Simulation summary

When the gas-phase oxidative addition Ir(C2H4)(acac) + CH3CH2I → Ir(C2H4)(C2H5)(acac)I (acac: acetylacetonate) is calculated with r2SCAN-D4//ωB97X-D3(BJ) (remark: the same calculation in ωB97M-V missed its lab check on transition metals' reaction enthalpies), the heat of reaction ΔH at 298 K is -235.6 kJ mol⁻¹. When the gas-phase abstraction Rh(Me-amd)(CO)2 + Br → Rh(CH3NC(CH2)NCH3)(CO)2 + HBr (Me-amd: N,N'-dimethylacetamidinate) is calculated with ωB97M-V//ωB97X-D3(BJ) (remark: this method missed its lab check on transition metals' reaction enthalpies), the heat of reaction ΔH at 298 K is 46.3 kJ mol⁻¹, the reaction Gibbs free energy (T = 100 °C, p = 1 bar) is 37.8 kJ mol⁻¹, the reaction Gibbs free energy (T = 200 °C, p = 1 bar) is 34.9 kJ mol⁻¹, the reaction Gibbs free energy (T = 300 °C, p = 1 bar) is 31.8 kJ mol⁻¹ and the reaction Gibbs free energy (T = 400 °C, p = 1 bar) is 28.5 kJ mol⁻¹. We ran PBE0-D3(BJ)//ωB97X-D3(BJ) on the gas-phase oxidative addition of SiH2Cl2 to IrCl(CO)3 to form Ir(SiH2Cl)Cl2(CO)3 (remark: the same calculation in ωB97M-V missed its lab check on transition metals' reaction enthalpies) and found that its heat of reaction ΔH at 298 K is 17.2 kJ mol⁻¹. We ran PW6B95-D3(BJ)//ωB97X-D3(BJ) on Ta(NH2)3Cl2 + NH3 → Ta(NH2)4Cl + HCl (gas-phase protonolysis) (remark: the same calculation in ωB97M-V missed its lab check on transition metals' reaction enthalpies) and found that its heat of reaction ΔH at 298 K is 72.8 kJ mol⁻¹. When the gas-phase oxidative addition of HF to RhH(CO)3 to form RhH2F(CO)3 is calculated with PBE0-D3(BJ)//ωB97X-D3(BJ) (remark: the same calculation in ωB97M-V missed its lab check on transition metals' reaction enthalpies), the heat of reaction ΔH at 298 K is 63.5 kJ mol⁻¹. When In(CH3)3 + CH3SH → In(CH3S)(CH3)2 + CH4 (gas-phase protonolysis) is calculated with r2SCAN-D4//ωB97X-D3(BJ), the heat of reaction ΔH at 298 K is -122.2 kJ mol⁻¹. We ran PBE0-D3(BJ)//ωB97X-D3(BJ) on the exchange reaction WH(O)Cl3(g) + BH3(g) → WH2(O)Cl2(g) + BH2Cl(g) (remark: not checked against measurements) and found that its heat of reaction ΔH at 298 K is -29.5 kJ mol⁻¹. When the gas-phase oxidative addition of HI to IrH(PF3)3 to form IrH2I(PF3)3 is calculated with r2SCAN-D4//ωB97X-D3(BJ) (remark: the same calculation in ωB97M-V missed its lab check on transition metals' reaction enthalpies), the heat of reaction ΔH at 298 K is -164.6 kJ mol⁻¹. We ran CCSD(T)//ωB97X-D3(BJ) on the gas-phase oxidative addition of GeH4 to Pt(CH3)2(CO)2 to form PtH(GeH3)(CH3)2(CO)2 (remark: the same calculation in ωB97M-V missed its lab check on transition metals' reaction enthalpies) and found that its heat of reaction ΔH at 298 K is 16.0 kJ mol⁻¹. We ran r2SCAN-D4//ωB97X-D3(BJ) on the exchange reaction TiF4(g) + Ga(CH3)3(g) → Ti(CH3)F3(g) + Ga(CH3)2F(g) (remark: not checked against measurements) and found that its heat of reaction ΔH at 298 K is 61.8 kJ mol⁻¹. We ran PW6B95-D3(BJ)//ωB97X-D3(BJ) on the homogeneous gas reaction SiCl(CH3)3 + Cl → SiCl(CH2)(CH3)2 + HCl (abstraction by Cl) and found that its heat of reaction ΔH at 298 K is -5.2 kJ mol⁻¹. We ran r2SCAN-D4//ωB97X-D3(BJ) on the exchange reaction BCl(CH2CH3)2(g) + Zn(C2H5)2(g) → B(CH2CH3)3(g) + Zn(C2H5)Cl(g) (remark: not checked against measurements) and found that its heat of reaction ΔH at 298 K is -71.6 kJ mol⁻¹. We ran ωB97M-V//ωB97X-D3(BJ) on the gas-phase ligand exchange MoOCl4 + Al(N(CH3)2)3 → MoO(N(CH3)2)Cl3 + Al(N(CH3)2)2Cl (remark: not checked against measurements) and found that its heat of reaction ΔH at 298 K is -130.0 kJ mol⁻¹, its reaction Gibbs free energy (T = 100 °C, p = 1 bar) is -141.0 kJ mol⁻¹, its reaction Gibbs free energy (T = 200 °C, p = 1 bar) is -143.5 kJ mol⁻¹, its reaction Gibbs free energy (T = 300 °C, p = 1 bar) is -146.0 kJ mol⁻¹ and its reaction Gibbs free energy (T = 400 °C, p = 1 bar) is -148.4 kJ mol⁻¹. When the gas-phase protolysis Ni(CH2CHCH2)Cp + CH3C(O)OH → Ni(CH2CHCH2)(CH3C(O)O) + CpH is calculated with CCSD(T)//ωB97X-D3(BJ) (remark: the same calculation in ωB97M-V missed its lab check on transition metals' reaction enthalpies; a large T1 diagnostic), the heat of reaction ΔH at 298 K is 44.8 kJ mol⁻¹. We ran ωB97M-V//ωB97X-D3(BJ) on RhHF5 + H2 → RhH2F4 + HF (gas-phase protonolysis) (remark: this method missed its lab check on transition metals' reaction enthalpies; a species has a lower, rearranged form; a species is a high-lying quartet, not what would really form) and found that its heat of reaction ΔH at 298 K is -91.7 kJ mol⁻¹, its reaction Gibbs free energy (T = 100 °C, p = 1 bar) is -103.5 kJ mol⁻¹, its reaction Gibbs free energy (T = 200 °C, p = 1 bar) is -106.9 kJ mol⁻¹, its reaction Gibbs free energy (T = 300 °C, p = 1 bar) is -110.5 kJ mol⁻¹ and its reaction Gibbs free energy (T = 400 °C, p = 1 bar) is -114.1 kJ mol⁻¹. When the gas-phase protolysis GeCl4 + HBr → GeBrCl3 + HCl is calculated with PW6B95-D3(BJ)//ωB97X-D3(BJ), the heat of reaction ΔH at 298 K is -7.5 kJ mol⁻¹. We ran r2SCAN-D4//ωB97X-D3(BJ) on the gas-phase oxidative addition Rh(EtCp) + CH3OH → RhH(CH3O)(EtCp) (remark: the same calculation in ωB97M-V missed its lab check on transition metals' reaction enthalpies) and found that its heat of reaction ΔH at 298 K is -169.7 kJ mol⁻¹. When the gas-phase ligand exchange RhCl3 + SiH3N(CH3)2 → Rh(N(CH3)2)Cl2 + SiH3Cl is calculated with ωB97M-V//ωB97X-D3(BJ) (remark: not checked against measurements; a ground state's spin is unsure), the heat of reaction ΔH at 298 K is -85.2 kJ mol⁻¹, the reaction Gibbs free energy (T = 100 °C, p = 1 bar) is -87.4 kJ mol⁻¹, the reaction Gibbs free energy (T = 200 °C, p = 1 bar) is -87.6 kJ mol⁻¹, the reaction Gibbs free energy (T = 300 °C, p = 1 bar) is -87.7 kJ mol⁻¹ and the reaction Gibbs free energy (T = 400 °C, p = 1 bar) is -87.8 kJ mol⁻¹. We ran PW6B95-D3(BJ)//ωB97X-D3(BJ) on RuO(NH2)F3 + NH3 → RuO(NH2)2F2 + HF (gas-phase protonolysis) (remark: the same calculation in ωB97M-V missed its lab check on transition metals' reaction enthalpies) and found that its heat of reaction ΔH at 298 K is -37.9 kJ mol⁻¹. We ran PBE0-D3(BJ)//ωB97X-D3(BJ) on the gas-phase reaction of the acetylacetonate complex Ir(acac)(CO)2 with CH3SH to form Ir(CH3S)(CO)2 and enol acetylacetone (Hacac: acetylacetone (enol), acac: acetylacetonate) (remark: the same calculation in ωB97M-V missed its lab check on transition metals' reaction enthalpies) and found that its heat of reaction ΔH at 298 K is 88.9 kJ mol⁻¹. When the gas-phase ligand exchange Ru(CH2CHCH2)2(cod) + SiH3N(CH3)2 → Ru(CH2CHCH2)(N(CH3)2)(cod) + SiH3CH2CHCH2 (cod: 1,5-cyclooctadiene) is calculated with PBE0-D3(BJ)//ωB97X-D3(BJ) (remark: not checked against measurements), the heat of reaction ΔH at 298 K is 139.3 kJ mol⁻¹. We ran PBE0-D3(BJ)//ωB97X-D3(BJ) on Hf(CH3O)2(NH2)2 + NH3 → Hf(CH3O)(NH2)3 + CH3OH (gas-phase protonolysis) (remark: the same calculation in ωB97M-V missed its lab check on transition metals' reaction enthalpies) and found that its heat of reaction ΔH at 298 K is 71.7 kJ mol⁻¹. We ran r2SCAN-D4//ωB97X-D3(BJ) on the gas-phase reaction Mo(CO)5 + Si(NH2)(OSiH3)3 → MoH(NHSi(OSiH3)3)(CO)5 (second reactant: a molecular model of an amino group on oxide; surface modeled: silicon oxynitride) (remark: not checked against measurements; the pair has a much lower bound form, so the molecule may stay on the site instead; the path may end in a higher isomer of the product) and found that its heat of reaction ΔH at 298 K is 23.6 kJ mol⁻¹. We ran ωB97M-V//ωB97X-D3(BJ) on the exchange reaction Ti(CH3)Cl3(g) + Zn(C2H5)2(g) → Ti(C2H5)Cl3(g) + Zn(C2H5)(CH3)(g) (remark: not checked against measurements) and found that its heat of reaction ΔH at 298 K is -17.1 kJ mol⁻¹, its reaction Gibbs free energy (T = 100 °C, p = 1 bar) is -21.1 kJ mol⁻¹, its reaction Gibbs free energy (T = 200 °C, p = 1 bar) is -21.8 kJ mol⁻¹, its reaction Gibbs free energy (T = 300 °C, p = 1 bar) is -22.5 kJ mol⁻¹ and its reaction Gibbs free energy (T = 400 °C, p = 1 bar) is -23.1 kJ mol⁻¹.